Calculated properties

Within r2SCAN ΔSCF, an O atom (of a hydroxyl; neighbours Ga at 1.87 Å (which has 4 O), In at 2.17 Å (6 O); H at 0.983 Å; 0.98 Å from the defect) at interstitial H (charge +1; as a hydroxyl; nearest metals Ga at 2.3 Å, In at 2.6 Å, In at 2.8 Å, Ga at 3.1 Å and In at 3.2 Å) in amorphous indium gallium zinc oxide with an atomic ratio of In:Ga:Zn = 2:1:1 (remark: a learned potential made the glass; includes a lasting rearrangement of the glass; without the cell's charged background, about 0.2 eV higher per unit of positive charge) is found to have a ΔEB(O 1s) with respect to the pristine-film O average of 1.61 eV.

Within PBEsol ΔSCF on r2SCAN+rVV10 geometries, a surface Hf atom (bonded to 5 O, and to F and Xe of the adsorbate; 1.0 Å below the adsorbate-free surface's top heavy atom) beside reacted XeF2 (split into Xe (on Hf) and 2 × F (on Hf)) on clean (001)-oriented monoclinic HfO2 surface (coverage 0.95 × 10¹⁴ cm⁻²) (remark: its lab check passed, but had no case like this; the surface is metastable, as it has a lower form; its calibration, in a metal, may not carry over; other products may be lower; less sure for a transition metal in a compound) is found to have a Hf 4f7/2 BE (vs. E_vac of the adsorbate-free surface, one-point calibration to experiment) of 21.99 eV.

the overall reaction Ti(CH3CH(CH3)O)4(g) + 2 SiH3CH3(g) → TiSi2(s) + 4 CH3C(CH3)O(g) + 4 H2(g) + 2 CH4(g) was studied in rev-vdW-DF2 (remark: this method missed its lab check, putting depositions too far uphill), where its reaction energy from total electronic energies equals 4.66 eV, its reaction free energy at 200 °C with each gas at 1 bar equals -0.64 eV, its reaction free energy at 300 °C with each gas at 1 bar equals -1.60 eV and its reaction free energy at 400 °C with each gas at 1 bar equals -2.56 eV.

tetragonal niobium trialuminide (space group I4/mmm, tetragonal) (D022, uniaxial [001] tension under a fixed hydrostatic tension of 2 GPa, all other stress components relaxed, stress and strain taken as increments from the hydrostatic state) was studied in DFT-r2SCAN, where its transverse strain along [100] at 15% tensile strain equals -1.0 %.

Within HSE06-D3(BJ)//r2SCAN+rVV10, the reaction O-Ti(C5H5)(NMe2)2* + NH3 → O-Ti(C5H5)(NH2)(NMe2)* + HNMe2 (co-reactant's ligand exchange; following O-H* + TiCp(NMe2)3 → O-Ti(C5H5)(NMe2)2* + HNMe2; the grafted Ti is bonded to one O of the surface) on α-cristobalite SiO2(101) with 4.9 single silanols per nm² (1.63 nm² cell) is found to have a calculated band gap of the thin slab before the reaction step (surface states included) of 4.34 eV, a slab HOMO energy vs. vacuum before reaction of -5.98 eV, a vacuum-aligned lowest empty level of the slab before the surface reaction of -1.63 eV, a calculated thin-slab band gap including surface states after the reaction and removal of any gaseous product of 4.46 eV, a post-reaction HOMO level of the slab relative to E_vac (any gaseous by-product removed) of -6.44 eV and a vacuum-referenced LUMO level of the slab after the step and desorption of any gaseous product of -1.98 eV.

Within DFT-HSE06, a complex of sulfur on a lattice site and fluorine at an interstitial site in germanium (N↑ − N↓ equivalent to 1 μB at q = 0 and 0 μB at q = -1) (remark: one charge is never the lowest (negative U); it has rearranged away from the named sites; one vibration describes it poorly; such values missed their lab check) is found to have a S (q = 0, from the q = -1 geometry) of 45, a ħω_eff, charge state q = 0, along the 0/-1 configuration coordinate of 10 meV and a ħω_eff, charge state q = -1, along the 0/-1 configuration coordinate of 15 meV.

An In atom (bonded to 6 O; 3.30 Å from the defect) at interstitial H (charge -1; as H on metal; nearest metals Ga at 1.6 Å, In at 1.9 Å, Zn at 2.7 Å, Zn at 3.0 Å and Ga at 3.2 Å) in amorphous indium gallium zinc oxide with an atomic ratio of In:Ga:Zn = 2:1:3 was studied in DFT-r2SCAN (remark: not checked against measurements; a learned potential made the glass; usually not the lowest form at this charge; without the cell's charged background, about 0.2 eV higher per unit of positive charge; with the core hole its sign may differ), where its initial-state chemical shift of the In 1s binding energy from its mean in the defect-free film equals -0.34 eV and its initial-state ΔBE(In 1s) vs. the same atom without the defect equals -0.40 eV.

Within DFT-PBEsol, W5Si3 (space group I4/mcm) (W5Si3-type structure, in shear on (010) along [001], other stresses relaxed) (remark: the same calculation in r2SCAN missed its lab check) is found to have an ideal shear strength (first maximum of the true stress) of 17.4 GPa.

gaseous AlF3(C2H4) (name: (ethylene)trifluoroaluminium) was studied in binary-encounter-Bethe (BEB) theory on Hartree-Fock orbitals with an ωB97M-V threshold (remark: this method missed its lab check), where its maximum total electron ionization cross section σ_max equals 9.17 Å².

Within DFT-HSE06, a complex of substitutional fluorine on the oxygen site and an oxygen vacancy in zircon-type hafnium silicate (charge -2, spin 1/2, about Cs symmetry, nucleus: O with 1 Si at 1.75 Å and 2 Hf at 2.08 to 2.20 Å, 3.91 Å from the atom with the most spin, mean of 2 alike) is found to have an isotropic ¹⁷O hyperfine constant A_iso of -22.2 MHz, an anisotropic ¹⁷O hyperfine coupling constant b (A∥ = a + 2b) of -1.58 MHz, a site spin magnetisation (Voronoi-cell integration) of 0.014 electrons, a site-projected net spin of s character (PAW sphere) of 0.002 electrons and a local p-channel spin population (PAW-sphere projection) of 0.005 electrons.

Within PBEsol (partly with r2SCAN force constants) + T-matrix and Boltzmann transport, substitutional gold on the gallium site in gallium arsenide (neutral charge state, spin magnetic moment 2 μB) (remark: the same calculation in r2SCAN missed its lab check; leaves out scattering by the defect's spin or reorientation; rough, as its electronic state depends on the k-points) is found to have a n_defect for a 10% reduction in κL at 300 K of 2.4e+18 per cm³ and a n_defect for a 50% reduction in κL at 300 K of 6.6e+19 per cm³.

Within G0W0@ωB97X-D3(BJ)//ωB97X-D3(BJ), gaseous P(NMe2)2 (name: bis(dimethylamido)phosphorus) (remark: not checked against measurements) is found to have a binding energy of occupied level 7, counted from the highest, with levels of like energy grouped of 11.1 eV, a binding energy of occupied level 8, counted from the highest, with levels of like energy grouped of 12.7 eV, a binding energy of occupied level 9, counted from the highest, with levels of like energy grouped of 13.2 eV, a binding energy of occupied level 10, counted from the highest, with levels of like energy grouped of 14.0 eV, a binding energy of occupied level 11, counted from the highest, with levels of like energy grouped of 14.3 eV and a binding energy of occupied level 12, counted from the highest, with levels of like energy grouped of 15.0 eV.

Substitutional silicon on the nitrogen site in indium nitride was studied in DFT-HSE06 (remark: this method missed its lab check), where its highest stable charge state equals 4 e and its q_min (lowest stable charge state) equals 0.00 e.

Within DFT-r2SCAN, an O atom (bonded to 2 In and 2 Zn; 3.32 Å from the defect) at an O vacancy (charge 0; the missing O was bonded to 2 In and 2 Zn; nearest metals In at 1.6 Å, In at 1.8 Å, Zn at 2.3 Å, Zn at 2.5 Å and Zn at 3.2 Å) in amorphous indium gallium zinc oxide with an atomic ratio of In:Ga:Zn = 3:1:1 (remark: such values missed their lab check; a learned potential made the glass; includes a lasting rearrangement of the glass) is found to have a ¹⁷O QCC (C_Q) of 1.91 MHz and a quadrupolar asymmetry of 0.25.

Within DFT-HSE06, an O vacancy near the interface of SiO2 on Si(110) (2.4 Å into the amorphous SiO2 from interface 1, at a site bonded to 2 Si) (remark: one site in one model; shallow levels aren't counted) is found to have an equilibrium charge state for any Fermi level position in the Si gap of 0.00 e.

interstitial hydrogen near the interface of amorphous SiO2 on (-201) β-Ga2O3 (5.9 Å from interface 2 in a-SiO2, bonded to 1 O for q = +1 and to 1 Si for q = -1) was studied in DFT-r2SCAN (remark: one site in one model; a metastable level in HSE06; includes a wider rearrangement of the stack; not converged with the cell's size; the same calculation in HSE06 missed its lab check), where its E(0/-1) − EV(β-Ga2O3) equals 0.83 eV.

Within PBEsol ΔSCF on r2SCAN+rVV10 geometries, a C atom (bonded to H, N and C; one of 2 alike) of intact adsorbed pyridine on bare amorphous Al2O3 (coverage 0.90 per nm²) (remark: not checked against measurements; one small patch, and a learned potential made the glass; a bond of the surface opens) is found to have a C 1s binding energy shift with respect to C bonded to H, N and C in pyridine vapor of 1.29 eV.

The etch step *Zn + *SH + HBr(g) → *Zn-Br + H2S(g) (HBr turning SH into H2S; once the site has reacted with 1 HBr) on bare ZnS(110) (zinc-blende phase) (surface area of 1.22 nm² per cell) was studied in RPBE//r2SCAN+rVV10 (remark: not checked against measurements), where its adsorption energy of the reactant in the initial state, negative when bound equals -0.09 eV, its ΔE (separated reactants → separated products) equals -0.25 eV, its final-state energy before desorption, relative to the separated reactants equals -0.64 eV and its product desorption energy equals 0.39 eV.

Within DFT-r2SCAN, an O atom (bonded to 3 In; 3.03 Å from the defect) at an O vacancy (charge 0; the missing O was bonded to 2 In, 1 Ga and 1 Zn; nearest metals In at 1.7 Å, Ga at 1.8 Å, Zn at 2.2 Å, In at 2.4 Å and In at 3.4 Å) in amorphous indium gallium zinc oxide with an atomic ratio of In:Ga:Zn = 3:2:1 (remark: such values missed their lab check; a learned potential made the glass) is found to have a ¹⁷O QCC (C_Q) of 4.99 MHz and a quadrupolar asymmetry of 0.22.

Within DFT-r2SCAN, the pair of substitutional Ge on the Si site and off-centre substitutional C on the Ni site in orthorhombic nickel monosilicide (space group Pnma, orthorhombic) (MnP prototype, 96-site cell, d_pair = 2.39 Å, d_sites = 2.36 Å, no host atom neighboring both defects, C adjacent to 3 Si + 1 Ni) is found to have a V_rel(pair) − ΣV_rel(isolated defects) of 1.0 Å³, a largest displacement among the host lattice atoms of 0.56 Å, a Ge Bader charge of 0.37 e, a minimum Ge-Ni distance of 2.28 Å, an offset Δr(Ge) from the lattice site of 0.07 Å and a C Bader charge of -2.34 e.

Within DFT-r2SCAN, a complex of carbon at an interstitial site and a zirconium vacancy in orthorhombic zirconium disilicide (space group Cmcm, orthorhombic) (remark: not checked against measurements) is found to have a ΔEf relative to the most stable C site (Zr-rich limit set by E_f = 0 for a native defect) of 3.40 eV, a ΔEf relative to the most stable C site (Si-rich limit set by E_f = 0 for a native defect) of 0.00 eV and a formation energy above that of the most favorable C site, for chemical potentials at the middle of their allowed range of 1.05 eV.

Within ωB97X-D3(BJ), the protolytic elimination of HBr from TaBr4Cl + HCl to form TaBr3Cl2 in the gas phase is found to have a r(Ta–Cl) for the bond formed in the first product of 2.31 Å, a MBO of the newly formed Ta–Cl bond in product 1 of 1.17, a charge on Ta in the first product from Hirshfeld population analysis of 0.52 e, a new H–Br bond length in the second product of 1.42 Å and a BO_Mayer(H–Br) of the new bond in product 2 of 0.99.

Ba on Dy's site in Dy2O3 (space group Ia-3) (on the 8a site with 6 O neighbours at a mean 2.28 Å, with the pure elements as reservoirs) was studied in DFT-HSE06 (remark: the guest's 4f shell is frozen; not checked against measurements), where its defect formation energy at mid-gap equals 4.19 eV, its favoured charge state with the Fermi energy at the middle of the band gap equals -1 e, its ΔEf(q = +1) with the Fermi energy at the VBM equals 5.20 eV and its ΔEf(q = -1) with the Fermi energy at the VBM equals 6.92 eV.

Substitutional copper on the boron site in c-boron arsenide (most favourable atomic arrangement for each defect charge) was studied in DD-r2SCAN (remark: not checked against measurements), where its diagonal component of the isotropic elastic dipole tensor, P11 = P22 = P33 (charge state -2, EF at VBM, positive for lattice expansion) equals 10.2 eV.

an O vacancy near the interface of amorphous HfO2 on monolayer MoS2 (6.1 Å into the amorphous HfO2 from interface 2, at a site bonded to 3 Hf) was studied in HSE06+D3(BJ) (remark: one site in one model; one charge is only metastable; not converged with the cell's size; a lower structure may be missing; this method missed its lab check; includes rebonding), where its unrelaxed +1 → +2 transition level above the valence band of monolayer MoS2 equals 1.54 eV, its structural relaxation energy after vertical charging, q = +1 to q = +2 equals 2.10 eV and its offset ΔQ of the potential energy minima in the configuration coordinate diagram, +2/+1 equals 15.1 amu^½ Å.

an O vacancy with added 2 F near the interface of amorphous Al2O3 on SnO(001) (1.1 Å into the amorphous Al2O3 from interface 1) was studied in HSE06+D3(BJ) (remark: one site in one model; not checked against measurements), where its E_pass (vs. F2 molecules, EF at SnO midgap, exothermic if negative) equals -10.81 eV and its passivation reaction energy (negative if exothermic) from 2 HF, releasing H2 (Fermi level at mid-gap of SnO) equals -5.00 eV.

Within RPBE, a Si dangling bond (backed by three Si, a centre of the Pb family) near the interface of Si(001)/Si4O5N2 interface (0.9 Å into the Si from interface 1, total charge 0, reaction: Si• + H2 → Si-H + H) (remark: one path at one site in one model; the same calculation in HSE06 missed its lab check) is found to have a reaction energy at infinite separation of reactants and products of 1.55 eV.

the reaction WF6* + Si(CH3)3* → WF5* + SiF(CH3)3* on W(110) was studied in rev-vdW-DF2 (remark: this method missed its lab check; an adsorbed state has a lower form, perhaps behind a barrier; the path may rise further; a lower path, on which other bonds change too, may exist; only an estimate, as no saddle converged; further bonds break past the saddle), where its activation barrier from reactants adsorbed at infinite separation equals 0.65 eV.

An O atom (bonded to 3 In; to 4 In without the defect; 1.76 Å from the defect) at an O vacancy (charge +2; the missing O was bonded to 4 In and 1 Zn; nearest metals Zn at 2.3 Å, In at 2.4 Å, In at 2.4 Å, In at 2.5 Å and In at 2.8 Å) in amorphous In-Zn oxide (In:Zn = 2:1) was studied in DFT-r2SCAN (remark: not checked against measurements; a learned potential made the glass; includes a lasting rearrangement of the glass; without the cell's charged background, about 0.2 eV higher per unit of positive charge; with the core hole its sign may differ), where its initial-state chemical shift of the O 1s binding energy from its mean in the defect-free film equals 0.06 eV and its initial-state ΔBE(O 1s) vs. the same atom without the defect equals -0.08 eV.

The ligand transfer F* + Al(NMe2)3 → NMe2* + AlF(NMe2)2, which hands NMe2 to the added Al atom (originally bonded to 5 F) on α-AlF3 (01-12) surface with one additional AlF3 unit on it (surface area of 1.92 nm² per cell) was studied in r2SCAN+rVV10, where its ΔZPE_ads (before reaction) equals 0 eV.

A complex of substitutional iron on the gallium site and substitutional phosphorus on the nitrogen site in gallium nitride (charge -1, spin 2, about Cs symmetry, nucleus: Ga with 4 N at 1.95 Å, 4.74 Å from the atom with the most spin) was studied in DFT-HSE06 (remark: the isotropic part lacks core polarization), where its ⁶⁹Ga isotropic hyperfine coupling equals 11.0 MHz and its anisotropic part (A∥ − a_iso)/2 of the ⁶⁹Ga hyperfine interaction equals 0.81 MHz.

A complex of bismuth on a lattice site and sulfur on a lattice site in silicon (most favourable atomic arrangement for each defect charge) was studied in DD-r2SCAN, where its relaxation volume in charge state +1 with the Fermi level at the valence band maximum equals 13.4 Å³, its defect relaxation volume in charge state +1 at EF = E_CBM equals 10.7 Å³, its ∂E^f/∂ε_biax, (001) plane, tensile ε > 0, q = +1, EF = VBM equals -105 meV/%, its strain sensitivity of the defect formation energy under [110] uniaxial tensile stress, signed minimum over orientations (q = +1, Fermi level at VBM) equals -95 meV/% and its upper limit over orientations of the formation energy vs. tensile strain slope, uniaxial stress along [110], charge +1, Fermi energy at the valence band edge equals -3 meV/%.